Calculated properties

formula & system & theory & remark & result \\
\hline
dangling bond of Ge3≡Ge• type near the Ge(001)/HfO$_{2}$ interface & interface 1 (HfO$_{2}$ on the upper Ge(001) face), 0.4 Å into the Ge & HSE06 hybrid DFT & one site in one model; one charge is only metastable; a nearby site is lower; a lower state of another sort isn't counted; this method failed its lab check on Si and SiC & thermodynamic charge-state transition energy (+1/0) from the top of the germanium valence band -0.27 eV \\
Ge-O• near GeO$_{2}$/Ge(001) (model 2) & d$_{int}$ = 4.3 Å (in a-GeO$_{2}$, from interface #2) & HSE06 hybrid DFT & one site in one model; one charge is only metastable; this method missed its lab check & thermodynamic charge-state transition energy (0/-1) from the top of the germanium valence band -1.03 eV; (0/-1) charge transition level below the CBM of Ge 1.69 eV; thermodynamic transition level ε(0/-1) relative to the valence band maximum of amorphous GeO$_{2}$ 2.28 eV; trap depth below the conduction band of amorphous GeO$_{2}$, 0/-1 transition 2.90 eV \\
a Ge dangling bond (backed by two Ge and one O) with P in place of the Ge near the interface of SiO2 on Ge(001) & 0.6 Å into the Ge from interface 1 & TASK & one site in one model; one charge is only metastable; the same calculation in HSE06 missed its lab check & thermodynamic charge-state transition energy (+2/0) from the top of the germanium valence band -1.38 eV \\
O-vacancy defect near the interface between Al$_{2}$O$_{3}$ and Ge(001) & amorphous Al$_{2}$O$_{3}$ side, 3.5 Å from Ge/Al$_{2}$O$_{3}$ interface 1 at the upper Ge(001) face, site coordinated to 3 Al & HISS & one site in one model; one charge is only metastable; includes a wider rearrangement of the stack; not converged with the cell's size; a lower structure may be missing; the same calculation in HSE06 missed its lab check & thermodynamic charge-state transition energy (+2/+1) from the top of the germanium valence band 2.89 eV; thermodynamic charge-state transition energy (+2/0) from the top of the germanium valence band 1.90 eV \\
interstitial H near the interface of pseudomorphic Ge on Si(001) & 2.7 Å into the Si from interface 1, bonded to 1 Ge + 1 Si at charge +1, bonded to 1 Si at charge -1 & r2SCAN meta-GGA & one site in one model; one charge is only metastable; its depth differs with its charge; the same calculation in HSE06 missed its lab check & thermodynamic charge-state transition energy (+1/0) from the top of the germanium valence band -0.21 eV; thermodynamic charge-state transition energy (+1/-1) from the top of the germanium valence band -0.41 eV \\